formula & symmetry & case & functional & remark & energy of substitution [eV] \\
\hline
YNi3Ga2 & P6/mmm, no. 191 & Sc substitutional on Y (Sc_{Y}) (6-fold site), 1 of 6 replaced & PET-MAD-S 1.6 (machine-learned potential) & - & 0.14 \\
Ag2S & Cmcm, no. 63 & Hg substitutional on Ag (Hg_{Ag}) (6-fold site), 1 of 16 replaced & optB86b-vdW & doubtful: it includes the strain energy of another functional's geometry & 0.81 \\
CoSb2-type IrN2 & - & Ru substitutional on Ir (Ru_{Ir}), 1 of 12 replaced & r2SCAN+rVV10 & doubtful: it includes the strain energy of another functional's geometry & 0.04 \\
Zr2Zn3Al3 & Pmmm, no. 47 & Sc substitutional on Zr (Sc_{Zr}), 1 of 8 replaced & MACE-MPA-0 (machine-learned potential) & - & 0.27 \\